Q: What does r2SCAN ΔSCF on HSE06 geometries give for the mean line of the regular Ga atoms inside the amorphous InGaZn4O7 in a stack of all-amorphous HfO₂-on-InGaZn₄O₇ stack (remark: one small model of the interface)?
A: The Ga 2p binding energy relative to gas-phase GaCl₃ (solid referenced to the valence band maximum of amorphous InGaZn₄O₇, gas to the vacuum level) is -10.32 eV.